Crystal  Symmetry  System  Method  Remark  Result
Pb2SSe  -  sheet, +0.8% biaxial strain in its plane  PBEsol  doubtful  ionization potential 4.42 eV
TaRuFeTl  F-43m  -  HISS  -  volume 15.2 Å³ per atom
Ni4Pt5Cu  P4/mmm  -  HSE06  -  net moment 0.60 μB per atom
cubic VFe$_2$Al  Fm-3m  -  PET-OMat-S (machine-learned potential)  without LO-TO splitting  top optical phonon 377 cm⁻¹
triclinic C$_8$H$_7$BrO$_2$  P-1  at 2 gigapascals  r2SCAN+D3(BJ)  -  lowest optical phonon at the zone centre (negative if imaginary) 54.58 cm⁻¹
Cd6MgZnS6Se2  Fmm2  -  HSE06  -  calculated band gap 2.15 eV
rhombohedral Y$_4$O$_3$  R-3m  at 4 gigapascals  PBEsol  -  volume 15.6 Å³ per atom
monoclinic Ag$_2$AuSb$_4$  C2/m  -  LDA (VWN)  -  calculated band gap 0.00 eV
triclinic Fe$_8$Pt$_6$CoPd  P-1  at 10 gigapascals  r²SCAN  -  volume 13.1 Å³ per atom
orthorhombic ScInGe  Cmcm  -  r²SCAN  -  elastic Debye temperature 288.9 K
trigonal Tl$_2$LiMnH$_6$  P-3m1  at 4 gigapascals  HSE12s  -  largest spin moment on one atom 1.764 μB
hexagonal CuZnAs  P6$_3$mc  -  SevenNet-0 (machine-learned potential)  -  lowest optical phonon at the zone centre (negative if imaginary) -50.73 cm⁻¹
spinel MgTi$_2$O$_4$  -  -  PBEsol  -  net moment 0.05 μB per atom
Li2SnF6  P321  -1% biaxial strain in the (10-10) plane  HSE06  doubtful: the cell isn't fully relaxed  calculated band gap 8.01 eV
orthorhombic SnGeSe$_2$  Imma  -  r²SCAN  -  density 5.869 g/cm³; mean distance to the nearest neighbour 2.880 Å; lattice constant a 8.229 Å; lattice constant b 11.65 Å; lattice constant c 8.246 Å
orthorhombic LaPdZn  Pnma  under uniaxial strain of +1% in the [001] direction  r2SCAN+SOC  -  density of states within about 0.4 eV of the Fermi level 0.621 states/eV per atom
cubic C$_4$H$_{12}$Br$_4$FeN  F-43m  -  DD-RSH-CAM  -  calculated band gap 6.02 eV
SnH3Cl  Cmc21  -  AFQMC  -  cohesive energy 2.508 eV/atom
tetragonal In$_2$AlSe$_4$  P-42c  -  PBEsol  -  energy of formation -0.51 eV per atom
hexagonal BS  P6$_3$/mmc  -  LDA  -  volume 10.3 Å³ per atom
trigonal Mg$_6$STe$_5$  P3m1  -  HSE06  -  calculated band gap 2.79 eV
trigonal Ti$_3$VS$_3$Se$_5$  P3m1  under uniaxial strain of +1.5% in the [1-100] direction  PBEsol+DMFT  -  largest lasting moment of a d shell in the paramagnet 0.658 μB; largest instantaneous moment of a d shell 1.875 μB; mass enhancement of the quasiparticles 1.607
Zn2Hf2GeO8  C2/m  -  MACE-MPA-0+D3(BJ) (machine-learned potential)  without LO-TO splitting  top optical phonon 684 cm⁻¹
trigonal CrV$_2$MoN$_4$  P-3m1  +1% (0001) biaxial strain  r²SCAN  -  strain normal to the (0001) plane -0.412 %